Computed values

With DFT-PBEsol, we obtain for BrCl2Na3 [P-6m2] a hole mass (harmonic mean over directions) of 1.057 m_e, a shear modulus (Hill average) of 10.80 GPa, a Young's modulus (Hill average) of 28.15 GPa, an elastic constant C11 of 39.62 GPa and an elastic constant C12 of 16.93 GPa. Calculations on Pb2ZrSnO6 [P4/mmm] (on the lattice of Pb2TiSnO6) with DFT-PBEsol yield a hole mass (harmonic mean over directions) of 0.439 m_e. Calculations on AlCs2F6Na [Fm-3m] with DFT-r2SCAN (remark: doubtful) yield a hole mass (harmonic mean over directions) of 4.856 m_e. Calculations on AlBN2 [P3m1] with DFT-PBEsol yield a hole mass (harmonic mean over directions) of 1.052 m_e. With DFT-r2SCAN, we obtain for Al2AsP [R3m] a hole mass (harmonic mean over directions) of 0.332 m_e. With DFT-r2SCAN, we obtain for GeSn2SiO8 [Cmm2] a hole mass (harmonic mean over directions) of 1.513 m_e. Calculations on AsGa3In2P4 [Imm2] with DFT-PBE yield a hole mass (harmonic mean over directions) of 0.127 m_e. With DFT-r2SCAN, we obtain for AgCu3O2 [Cmce] a hole mass (harmonic mean over directions) of 0.522 m_e. Calculations on GaVC2 [P63mc] with DFT-PBE yield a hole mass (harmonic mean over directions) of 0.532 m_e, a shear modulus (Hill average) of 57.57 GPa, a Young's modulus (Hill average) of 154.2 GPa, an elastic constant C11 of 262.1 GPa and an elastic constant C12 of 134.1 GPa. Calculations on GeO6Si2 [C2] (-2% uniaxial strain along [100]) with DFT-PBE (remark: doubtful) yield a hole mass (harmonic mean over directions) of 3.592 m_e. Calculations on HfO8SiSn2 [Pmmm] (-1% biaxial strain in the (001) plane) with DFT-PBEsol yield a hole mass (harmonic mean over directions) of 2.012 m_e, an energy relative to the unstrained cell of 4.681 meV/atom and a mean in-plane stress, positive in tension of -6.376 GPa. Calculations on MoSe2Te2W [Imm2] with rSCAN yield a hole mass (harmonic mean over directions) of 1.175 m_e. With DFT-PBE, we obtain for O8Si3Sn [C2] (at 5 GPa) a hole mass (harmonic mean over directions) of 2.646 m_e. With rev-vdW-DF2, we obtain for PbGeO2 [P4/nmm] (remark: doubtful) a hole mass (harmonic mean over directions) of 1.075 m_e. With DFT-r2SCAN, we obtain for yttria (Y2O3) [P2_1/m] (+1.5% biaxial strain in the (010) plane, other dimensions held) a hole mass (harmonic mean over directions) of 1.271 m_e, an energy relative to the unstrained cell of 6.729 meV/atom and a mean in-plane stress, positive in tension of 5.402 GPa. Calculations on Y3Si6N11 [P4bm] (at 4.5 GPa) with DFT-r2SCAN yield a hole mass (harmonic mean over directions) of 1.509 m_e. Calculations on BaO8P2Sn [C2/m] (+2.4% uniaxial strain along [001]) with DFT-PBE (remark: doubtful) yield a hole mass (harmonic mean over directions) of 2.571 m_e. With DFT-PBE, we obtain for titanium dioxide (TiO2) [P3_121] (+1% uniaxial strain along [11-20]) (remark: doubtful) a hole mass (harmonic mean over directions) of 1.702 m_e. Experimentally, unstrained TiO2 (anatase, I41/amd) has a hole mass of 0.8 m_e. Calculations on FeSeTe [Pmn2_1] with WC (remark: doubtful: the gap is so narrow that the bands may be inverted) yield a hole mass (harmonic mean over directions) of 0.528 m_e. With GLLB-SC, we obtain for Al2GaN4Sc [P-42m] a hole mass (harmonic mean over directions) of 2.270 m_e. With DFT (LDA), we obtain for Mg2N4SiSn [I-4] (-1.6% uniaxial strain along [001]) a hole mass (harmonic mean over directions) of 1.029 m_e, an energy relative to the unstrained cell of 0.874 meV/atom and a uniaxial stress, positive in tension of -1.386 GPa. Calculations on O2SnZn [P4mm] (at 4 GPa) with r2SCAN+rVV10 yield a hole mass (harmonic mean over directions) of 0.506 m_e. Calculations on Ge5N8Si [Pm] with DFT-PBE (remark: doubtful) yield a hole mass (harmonic mean over directions) of 8.617 m_e. Calculations on rutile tin dioxide (+2% biaxial strain in the (001) plane, other dimensions held) with DFT-PBE yield a hole mass (harmonic mean over directions) of 1.531 m_e and a mean in-plane stress, positive in tension of 6.121 GPa. Calculations on GeMg2O6Si [Cc] (+3.6% uniaxial strain along [010]) with TPSS (remark: doubtful) yield a hole mass (harmonic mean over directions) of 4.146 m_e. With GFN1-xTB (tight binding), we obtain for willemite-II silicon nitride (remark: doubtful) a hole mass (harmonic mean over directions) of 2.371 m_e. With DFT (LDA), we obtain for C5Si4Sn [I-4m2] (-0.75% biaxial strain in the (100) plane) (remark: doubtful) a hole mass (harmonic mean over directions) of 0.553 m_e. With DFT-PBEsol, we obtain for AlAs5Ga4 [I-4] a hole mass (harmonic mean over directions) of 0.107 m_e, a shear modulus (Hill average) of 42.35 GPa, a Young's modulus (Hill average) of 105.7 GPa, a Poisson's ratio (Hill average) of 0.248 and a Vickers hardness (empirical estimate) of 6.395 GPa. Calculations on Sn3Si2GeSe12 [P2] (at 2.5 GPa) with DFT-PBE (remark: doubtful) yield a hole mass (harmonic mean over directions) of 0.572 m_e. Calculations on MoS2Se2W [P-6m2] with DFT-PBE yield a hole mass (harmonic mean over directions) of 0.757 m_e. With r2SCAN+D3(BJ), we obtain for Cd4SSe2Te [Pmm2] (-3% uniaxial strain along [100]) a hole mass (harmonic mean over directions) of 0.498 m_e. With DFT-PBE, we obtain for O6SnSr2Ti [P4/mmm] (on the lattice of Ba2TiSnO6) (remark: doubtful) a hole mass (harmonic mean over directions) of 1.208 m_e.